ordered WSi$_{0.5}$Ge$_{0.5}$ (space group Pmmm), same cell size and shape as Ti$_{2}$SiGe by PBEsol → lowest zone-centre optic mode frequency (negative when imaginary) -76.05 1/cm
In2Te3 (space group P21/m) by r2SCAN → lowest zone-centre optic mode frequency (negative when imaginary) 10.24 1/cm